ZrTiCN (P4/mmm, no. 123); MACE-MPA-0 (machine-learned potential); bulk modulus K: 252 GPa
Mg2Cu3O5 (I-4m2, no. 119); SevenNet-0 (machine-learned potential); lowest Γ-point phonon frequency excluding acoustic modes (imaginary reported as negative): 62.32 cm^-1